DFT results

Compound	Symmetry	Functional	Magnetic anisotropy constant K [MJ/m³]	Magnetocrystalline anisotropy energy [meV per magnetic atom]
V2Co2Au	P4/mbm	r2SCAN + SOC	1.35	0.27